r²SCAN+U+rVV10 predicts that NiCl2·4H2O in P2_1/c, #14 has a max. atomic-sphere spin moment m_s of 1.71 μB and an E(best non-AM order) − E(best AM order) of -0.6 meV per magnetic atom.
r²SCAN+U gives BaCo2V2O8 in R-3, #148 a max. atomic-sphere spin moment m_s of 2.59 μB.